First-principles data

RbCdSbBr3Cl3 [P1], +0.8% uniaxial strain along [100]
functional: DFT (PBEsol)
total energy per atom referenced to zero strain: 0.090 meV/atom
applied uniaxial stress (σ > 0 for tension): 0.102 GPa

B3 BeSe, -2.4% equibiaxial strain in (111)
functional: LAK
total energy per atom referenced to zero strain: 13.04 meV/atom
average in-plane stress (tensile positive): -5.153 GPa

Br4 In1 K1 Tl2 [P2/m], -2.4% equibiaxial strain in (100), other strain components zero
functional: DFT (r2SCAN)
total energy per atom referenced to zero strain: 5.404 meV/atom
average in-plane stress (tensile positive): -1.033 GPa

Ni1 O3 Zr1 [R-3], +1% equibiaxial strain in (10-10)
functional: MACE-MPA-0 (machine-learned potential)
total energy per atom referenced to zero strain: 1.693 meV/atom
average in-plane stress (tensile positive): 2.265 GPa

Cd1 K2 S4 Sn1 [I-42m], +0.5% equibiaxial strain in (110)
functional: DFT (PBEsol)
total energy per atom referenced to zero strain: 0.239 meV/atom
average in-plane stress (tensile positive): 0.306 GPa

C1 Si1 Sn1 [Imm2], +2.4% equibiaxial strain in (001)
functional: CHGNet 0.3.0 (machine-learned potential)
total energy per atom referenced to zero strain: 5.839 meV/atom
average in-plane stress (tensile positive): 2.329 GPa

Si3GeSn2 [I-4m2], +3% biaxial strain in the (001) plane
functional: PET-OMat-S (machine-learned potential)
total energy per atom referenced to zero strain: 13.84 meV/atom
average in-plane stress (tensile positive): 2.736 GPa

CuZn2GaTe4 [I-42m], +1.6% biaxial strain in the (100) plane, other dimensions held
functional: Hartree-Fock
total energy per atom referenced to zero strain: 4.315 meV/atom
average in-plane stress (tensile positive): 1.340 GPa

double perovskite Ca3WO6, +2.4% equibiaxial strain in (100)
functional: PET-OMat-S (machine-learned potential)
total energy per atom referenced to zero strain: 10.39 meV/atom
average in-plane stress (tensile positive): 5.053 GPa

Se2 Te1 [R-3m], +2% equibiaxial strain in (0001)
functional: r2SCAN+D3(BJ)
total energy per atom referenced to zero strain: 6.087 meV/atom
average in-plane stress (tensile positive): 1.710 GPa

trigonal Se [P3_121], +1.12% shear, axes [0001] and [1-100]
functional: r2SCAN+D3(BJ)
total energy per atom referenced to zero strain: 0.232 meV/atom
shearing stress: 0.249 GPa

α-PbO [P4/nmm], -1.5% biaxial strain in the (110) plane
functional: rVV10
total energy per atom referenced to zero strain: 2.675 meV/atom
average in-plane stress (tensile positive): -1.416 GPa

In1 P1, -2.25% equibiaxial strain in (110), other strain components zero
functional: DFT (r2SCAN)
total energy per atom referenced to zero strain: 14.11 meV/atom
average in-plane stress (tensile positive): -4.045 GPa

Ba2LuPO6 [Fm-3m], -0.8% biaxial strain in the (001) plane
functional: optPBE-vdW
total energy per atom referenced to zero strain: 1.726 meV/atom
average in-plane stress (tensile positive): -2.389 GPa

TaIrGe [F-43m], +2% biaxial strain in the (110) plane, other dimensions held
functional: SCAN+rVV10
total energy per atom referenced to zero strain: 21.91 meV/atom
average in-plane stress (tensile positive): 9.798 GPa

MgBi2Te4 [R-3m], +3.6% shear strain between [0001] and [1-100]
functional: SevenNet-l3i5+D3(BJ) (machine-learned potential)
total energy per atom referenced to zero strain: 3.406 meV/atom
shearing stress: 0.984 GPa

Pb4SnSTe4 [R-3m], +2% biaxial strain in the (10-10) plane
functional: PET-OMAD-S (machine-learned potential)
total energy per atom referenced to zero strain: 3.727 meV/atom
average in-plane stress (tensile positive): 0.981 GPa

Rb3RhH6 [Fm-3m], -2.4% uniaxial strain along [110], other dimensions held
functional: DFT (PBEsol)
total energy per atom referenced to zero strain: 1.340 meV/atom
applied uniaxial stress (σ > 0 for tension): -1.152 GPa

Al1 In2 Mg1 Sr2 [Cm], ε_[010] = +1.5%, uniaxial
functional: PET-OMAD-S (machine-learned potential)
total energy per atom referenced to zero strain: 0.814 meV/atom
applied uniaxial stress (σ > 0 for tension): 0.860 GPa

cubic CaSiO3 perovskite [Pm-3m], +3% biaxial strain in the (110) plane
functional: CHGNet 0.3.0+D3(BJ) (machine-learned potential)
total energy per atom referenced to zero strain: 22.67 meV/atom
average in-plane stress (tensile positive): 12.64 GPa

CsKAg2ZrS4 [P2], +2.4% biaxial strain in the (010) plane
functional: DFT (r2SCAN)
total energy per atom referenced to zero strain: 5.127 meV/atom
average in-plane stress (tensile positive): 1.145 GPa

Ga4In2PSb5 [P3m1], -2.4% biaxial strain in the (11-20) plane
functional: DFT (PBEsol)
total energy per atom referenced to zero strain: 10.56 meV/atom
average in-plane stress (tensile positive): -2.493 GPa

ReB2 [R-3m], +1.6% biaxial strain in the (10-10) plane
functional: PET-OMAD-S (machine-learned potential)
total energy per atom referenced to zero strain: 8.505 meV/atom
average in-plane stress (tensile positive): 9.637 GPa

Li3H3I2ClBr3 [Cm], +1% biaxial strain in the (001) plane, other dimensions held
functional: MACE-MPA-0+D3(BJ) (machine-learned potential)
total energy per atom referenced to zero strain: 0.482 meV/atom
average in-plane stress (tensile positive): 0.304 GPa